Simulation summary

Calculations on the point defect Nb$_{\mathrm{V}}$ (next to 8 Pd and 4 V) in Pd$_5$V$_3$ (Cmmm, #65) (1 out of 12) with optPBE-vdW (remark: doubtful: it includes the strain energy of another functional's geometry) yield a substitution energy E$_{sub}$ of -0.10 eV.